Computed values

cubic Cd1 Na2 Pb1 (space group F-43m, #216), neutral Cd monovacancy, 32-atom cell, from the pure elements by PET-MAD-S 1.6 (machine-learned potential) -> formation enthalpy 0.5 eV
cubic Be2 Co1 Mn1(110) surface (space group Fm-3m, #225), 7.4 Å film by optB88-vdW (remark: doubtful: it includes the strain energy of another functional's geometry) -> γ_surf 2.7 J/m^2
cubic PdTe2 (palladium ditelluride) (space group Pa-3, #205) by GGA-PBEsol -> formation energy -0.3 eV per atom [experimental value: PdTe2 (P-3m1): formation enthalpy = -75.75 kJ/mol (298.15 K, solution calorimetry)]
rhombohedral O4 Sc2 Zn1 (space group R3m, #160), neutral O monovacancy (next to 3 Sc), 28-atom cell, from the pure elements by MACE-MPA-0 (machine-learned potential) -> formation enthalpy 6.6 eV
r-boron nitride, two-dimensional structure, 2 layers by DFT-LDA -> electron effective mass 0.50 m₀
γ-SnF2 (space group P41212) by GGA-PBEsol -> calculated minimum direct band gap 3.664 eV
monoclinic Hf3 Se8 V1 (space group C2/m, #12), two-dimensional structure, 1 layer by optB88-vdW (remark: doubtful) -> electronic DOS in a window of about ±0.2 eV centered on the Fermi energy 0.513 states/eV per atom
alpha-Al2O3 (space group R-3c), N substituting for O, 1 in 24 by DFT-LDA (remark: doubtful: it includes the strain energy of another functional's geometry) -> ΔE_sub 5.8 eV
dolomite-type SrB2SnO6 (space group R-3, #148), In substitutional on Sn, 1 in 4 by vdW-DF-cx -> total magnetic moment per cell 0.999 Bohr magnetons, largest atomic spin magnetic moment 0.074 Bohr magnetons
hexagonal Au1 Li2 P1(0001) surface (space group P6_3/mmc, #194), 15.6 Å film by r2SCAN+SOC -> electronic DOS in a window of about ±0.2 eV centered on the Fermi energy 0.074 states/eV per atom
rhombohedral Sb2 Se2 Te1 (space group R3m, #160), two-dimensional structure, 2 layers by HSE06@PBE (remark: doubtful) -> ionisation energy 5.5 eV
rhombohedral K4 Se1 Te1(11-20) surface (space group R-3m, #166), 5.6 Å film by PBEsol+D3(BJ) -> ionisation energy 3.6 eV